Computed values

* MoOBr2Cl2 (P1): r2SCAN+rVV10 energy of mixing ΔE_mix (reference states: MoOCl₄ and MoOBr₄, both in space group I4) -0.452 meV per atom